Computed values

According to harmonic transition-state theory on optB88-vdW//rev-vdW-DF2, the reaction cyclo[CH(SiI)CHCHCHCH]* → (Cp)* + SiI* on Si-terminated NbSi₂(101̄2) (remark: the same calculation in rev-vdW-DF2 missed its lab check on barriers; the barrier may be too low, as DFT didn't follow the whole path) has a log10 of the forward rate constant in s⁻¹ at 200 °C of 8.9, a log10 of the forward rate constant in s⁻¹ at 300 °C of 9.8 and a log10 of the forward rate constant in s⁻¹ at 400 °C of 10.5.
According to harmonic transition-state theory on rev-vdW-DF2, C₂H₅(a) → CH₃(a) + CH₂(a), RhAl(110), Al/Rh termination (remark: this method missed its lab check on barriers) has a log10 of the forward rate constant in s⁻¹ at 200 °C of -1.1, a log10 of the forward rate constant in s⁻¹ at 300 °C of 1.2, a log10 of the forward rate constant in s⁻¹ at 400 °C of 2.9 and a log10 kb (s⁻¹ per site, unit coverages) at 300 °C of 5.5.
According to harmonic transition-state theory on rev-vdW-DF2, the reaction CH2N* → HCN* + H* on N/Ti-terminated TiN(100) (remark: this method missed its lab check on barriers) has a log10 of the forward rate constant in s⁻¹ at 200 °C of 3.1, a log10 of the forward rate constant in s⁻¹ at 300 °C of 4.7, a log10 of the forward rate constant in s⁻¹ at 400 °C of 5.9 and a log10 kb (s⁻¹ per site, unit coverages) at 300 °C of 13.1.
At the harmonic transition-state theory on optB88-vdW//rev-vdW-DF2 level, the reaction acac* + H2O* → Hacac* + OH* on Mo(110) (Hacac: acetylacetone (enol), acac: acetylacetonate) (remark: the same calculation in rev-vdW-DF2 missed its lab check on barriers) shows a log10(kf/s⁻¹) at 200 °C, per site at unit coverages of 10.0, a log10(kf/s⁻¹) at 300 °C, per site at unit coverages of 10.1, a log10(kf/s⁻¹) at 400 °C, per site at unit coverages of 10.2 and a log10 kb (s⁻¹ per site, unit coverages) at 300 °C of 11.0.
At the harmonic transition-state theory on r2SCAN+rVV10//rev-vdW-DF2 level, the reaction hfac* + CH3OH* → Hhfac* + CH3O* on Ru(0001) (Hhfac: hexafluoroacetylacetone (enol), hfac: hexafluoroacetylacetonate) (remark: the same calculation in rev-vdW-DF2 missed its lab check on barriers; a lower minimum lies just before the saddle) shows a log10(kf/s⁻¹) at 200 °C, per site at unit coverages of 11.7, a log10(kf/s⁻¹) at 300 °C, per site at unit coverages of 11.6 and a log10(kf/s⁻¹) at 400 °C, per site at unit coverages of 11.6.
According to harmonic transition-state theory on RPBE//rev-vdW-DF2, PO_ads → O_ads + P_ads on Al₃Sc(111), Al/Sc-terminated (remark: the saddle has no imaginary mode on a rigid slab) has a log10 of the forward rate constant in s⁻¹ at 200 °C of 9.7, a log10 of the forward rate constant in s⁻¹ at 300 °C of 10.3, a log10 of the forward rate constant in s⁻¹ at 400 °C of 10.8 and a log10 kb (s⁻¹ per site, unit coverages) at 300 °C of -6.8.
At the harmonic transition-state theory on RPBE//rev-vdW-DF2 level, the reaction Ni(CH3C(O)CHC(CH2)O)(acac)* → Ni(acac)* + CH3C(O)CHC(CH2)O* on Si-terminated NiSi2(111) (acac: acetylacetonate) (remark: the barrier may be too low, as DFT didn't follow the whole path; the barrier may be far too high, as the path may not begin at the reactant's lowest pose) shows a log10 of the forward rate constant in s⁻¹ at 200 °C of 9.9, a log10 of the forward rate constant in s⁻¹ at 300 °C of 10.6, a log10 of the forward rate constant in s⁻¹ at 400 °C of 11.1 and a log10 kb (s⁻¹ per site, unit coverages) at 300 °C of 2.8.
According to harmonic transition-state theory on rev-vdW-DF2, the reaction cyclo[C(CHC)CCHCHCH]* → cyclo[C(CHC)CCCHCH]* + H* on Ir(111) (remark: this method missed its lab check on barriers) has a log10 of the forward rate constant in s⁻¹ at 200 °C of 3.6, a log10 of the forward rate constant in s⁻¹ at 300 °C of 5.5, a log10 of the forward rate constant in s⁻¹ at 400 °C of 6.9 and a log10 kb (s⁻¹ per site, unit coverages) at 300 °C of 7.5.
According to harmonic transition-state theory on r2SCAN+rVV10//rev-vdW-DF2, the reaction cyclo[CH2CH2CH2CH2CH]* → cyclo[CH2CH2CH2CHCH]* + H* on Si/Ti-terminated Ti5Si3(0001) (remark: the same calculation in rev-vdW-DF2 missed its lab check on barriers; run without spin, with rev-vdW-DF2's change with spin added; the program warned about an electronic state) has a log10 of the forward rate constant in s⁻¹ at 200 °C of 5.0, a log10 of the forward rate constant in s⁻¹ at 300 °C of 6.4, a log10 of the forward rate constant in s⁻¹ at 400 °C of 7.4 and a log10 kb (s⁻¹ per site, unit coverages) at 300 °C of -1.6.
According to harmonic transition-state theory on rev-vdW-DF2, the reaction Pt(cyclo[CCHCHCHCH])* → Pt* + cyclo[CCHCHCHCH]* on Si-terminated PtSi(011) (axes b < a < c) (remark: this method missed its lab check on barriers; the saddle has no imaginary mode on a rigid slab) has a log10 of the forward rate constant in s⁻¹ at 200 °C of 3.8, a log10 of the forward rate constant in s⁻¹ at 300 °C of 5.5, a log10 of the forward rate constant in s⁻¹ at 400 °C of 6.6 and a log10 kb (s⁻¹ per site, unit coverages) at 300 °C of 9.8.
At the harmonic transition-state theory on RPBE//rev-vdW-DF2 level, the reaction Mo(N(CH3)2)(NH2)* → Mo(HN(CH3)2)(NH)* on Mo/N-terminated β-Mo2N(001) shows a log10 of the forward rate constant in s⁻¹ at 200 °C of -1.9, a log10 of the forward rate constant in s⁻¹ at 300 °C of 0.9, a log10 of the forward rate constant in s⁻¹ at 400 °C of 2.9 and a 300 °C reverse rate constant, log10(k/s⁻¹) of 5.4.
At the harmonic transition-state theory on optB88-vdW//rev-vdW-DF2 level, CH₂CHCHC(a) → CHCHCHC(a) + H(a) on CoSi(100)-Co/Si (remark: the same calculation in rev-vdW-DF2 missed its lab check on barriers) shows a log10 of the forward rate constant in s⁻¹ at 200 °C of 9.8, a log10 of the forward rate constant in s⁻¹ at 300 °C of 10.4, a log10 of the forward rate constant in s⁻¹ at 400 °C of 10.7 and a log10 kb (s⁻¹ per site, unit coverages) at 300 °C of 9.4.
At the harmonic transition-state theory on RPBE//rev-vdW-DF2 level, the reaction Al(N(CH3)2)2(EtCp)* → Al(N(CH3)2)(EtCp)* + N(CH3)2* on Al/Ni-terminated NiAl(110) shows a log10 of the forward rate constant in s⁻¹ at 200 °C of 7.6, a log10 of the forward rate constant in s⁻¹ at 300 °C of 8.6, a log10 of the forward rate constant in s⁻¹ at 400 °C of 9.3, a log10 kb (s⁻¹ per site, unit coverages) at 300 °C of 6.3 and a reactive sticking coefficient at 300 °C (log10) of -10.5.
According to harmonic transition-state theory on RPBE//rev-vdW-DF2, CH₃N(C)CH₂CH(CH₂)O* → CH₃N(C)CH₂CHCH₂* + O* on Ni(111) has a log10 of the forward rate constant in s⁻¹ at 200 °C of 8.7, a log10 of the forward rate constant in s⁻¹ at 300 °C of 9.5, a log10 of the forward rate constant in s⁻¹ at 400 °C of 10.1 and a log10 kb (s⁻¹ per site, unit coverages) at 300 °C of 2.7.
According to harmonic transition-state theory on optB88-vdW//rev-vdW-DF2, SiH₃CH₃* dissociation to CH₃* + SiH₃* on Mo₃Si(110)-Si (remark: the same calculation in rev-vdW-DF2 missed its lab check on barriers) has a log10 of the forward rate constant in s⁻¹ at 200 °C of 2.4, a log10 of the forward rate constant in s⁻¹ at 300 °C of 4.2, a log10 of the forward rate constant in s⁻¹ at 400 °C of 5.4, a log10 kb (s⁻¹ per site, unit coverages) at 300 °C of 5.0 and a reactive sticking coefficient at 300 °C (log10) of -1.5.
According to harmonic transition-state theory on rev-vdW-DF2, scission of surface-bound W(C₂H₅)F₄ into surface-bound WF₄ and C₂H₅ on W(110) (remark: this method missed its lab check on barriers) has a log10 of the forward rate constant in s⁻¹ at 200 °C of 10.0, a log10 of the forward rate constant in s⁻¹ at 300 °C of 10.4, a log10 of the forward rate constant in s⁻¹ at 400 °C of 10.7 and a log10 kb (s⁻¹ per site, unit coverages) at 300 °C of 3.7.
At the harmonic transition-state theory on RPBE//rev-vdW-DF2 level, the reaction CH3C(N)CH2O* → CH3C(CH2)N* + O* on Cu(111) shows a log10 of the forward rate constant in s⁻¹ at 200 °C of -0.3, a log10 of the forward rate constant in s⁻¹ at 300 °C of 2.0, a log10 of the forward rate constant in s⁻¹ at 400 °C of 3.5 and a log10 kb (s⁻¹ per site, unit coverages) at 300 °C of 8.2.
At the harmonic transition-state theory on r2SCAN+rVV10//rev-vdW-DF2 level, AlBrI(a) → AlBr(a) + I(a) on the Al-terminated (110) face of Al₃Ti (remark: the same calculation in rev-vdW-DF2 missed its lab check on barriers) shows a log10 of the forward rate constant in s⁻¹ at 200 °C of 10.0, a log10 of the forward rate constant in s⁻¹ at 300 °C of 10.4, a log10 of the forward rate constant in s⁻¹ at 400 °C of 10.7 and a log10 kb (s⁻¹ per site, unit coverages) at 300 °C of 12.5.
According to harmonic transition-state theory on RPBE//rev-vdW-DF2, the reaction SiI2OC(CH3)(CHC(CH3)(O))* → acac* + SiI2* on Si-terminated MnP-type RhSi(011) (axes b < a < c) (acac: acetylacetonate) has a log10 of the forward rate constant in s⁻¹ at 200 °C of 4.3, a log10 of the forward rate constant in s⁻¹ at 300 °C of 6.1, a log10 of the forward rate constant in s⁻¹ at 400 °C of 7.3 and a log10 kb (s⁻¹ per site, unit coverages) at 300 °C of 8.8.
According to harmonic transition-state theory on r2SCAN+rVV10//rev-vdW-DF2, the reaction W(C6H6)2* → W(cyclo[CCHCHCHCHCH])(C6H6)* + H* on Si-terminated tetragonal WSi2(112) (remark: the same calculation in rev-vdW-DF2 missed its lab check on barriers; the barrier may be too low, as DFT didn't follow the whole path; the barrier may be far too high, as the path may not begin at the reactant's lowest pose; no saddle, as the path falls straight to the products) has a log10 of the forward rate constant in s⁻¹ at 200 °C of 10.4, a log10 of the forward rate constant in s⁻¹ at 300 °C of 10.8, a log10 of the forward rate constant in s⁻¹ at 400 °C of 11.1, a log10 kb (s⁻¹ per site, unit coverages) at 300 °C of -12.1 and a reactive sticking coefficient at 300 °C (log10) of 0.0.
At the harmonic transition-state theory on optB88-vdW//rev-vdW-DF2 level, the reaction Al(EtCp)I* → AlI* + (EtCp)* on Al/Ir-terminated IrAl(110) (remark: the same calculation in rev-vdW-DF2 missed its lab check on barriers) shows a log10 of the forward rate constant in s⁻¹ at 200 °C of 11.2, a log10 of the forward rate constant in s⁻¹ at 300 °C of 11.6, a log10 of the forward rate constant in s⁻¹ at 400 °C of 11.9 and a log10 kb (s⁻¹ per site, unit coverages) at 300 °C of 10.9.
According to harmonic transition-state theory on optB88-vdW//rev-vdW-DF2, the reaction CHCC* → CH* + C2* on Al-terminated Al3Ta(110) (remark: the same calculation in rev-vdW-DF2 missed its lab check on barriers) has a log10 of the forward rate constant in s⁻¹ at 200 °C of -7.2, a log10 of the forward rate constant in s⁻¹ at 300 °C of -3.6, a log10 of the forward rate constant in s⁻¹ at 400 °C of -1.1 and a log10 kb (s⁻¹ per site, unit coverages) at 300 °C of 6.8.
According to harmonic transition-state theory on r2SCAN+rVV10//rev-vdW-DF2, the reaction RuF4* → RuF3* + F* on Ru/Si-terminated CsCl-type RuSi(110) (remark: the same calculation in rev-vdW-DF2 missed its lab check on barriers; the barrier may be too low, as DFT didn't follow the whole path; the barrier may be far too high, as the path may not begin at the reactant's lowest pose) has a log10 of the forward rate constant in s⁻¹ at 200 °C of 9.3, a log10 of the forward rate constant in s⁻¹ at 300 °C of 10.0, a log10 of the forward rate constant in s⁻¹ at 400 °C of 10.6 and a log10 kb (s⁻¹ per site, unit coverages) at 300 °C of 2.1.
At the harmonic transition-state theory on RPBE//rev-vdW-DF2 level, the reaction SiH₃SiH₂* → SiH₃* + SiH₂* on Si-terminated IrSi(011) (axes b < a < c) (remark: an adsorbate has partly split; further bonds break past the saddle) shows a log10 of the forward rate constant in s⁻¹ at 200 °C of 6.2, a log10 of the forward rate constant in s⁻¹ at 300 °C of 7.4 and a log10 of the forward rate constant in s⁻¹ at 400 °C of 8.2.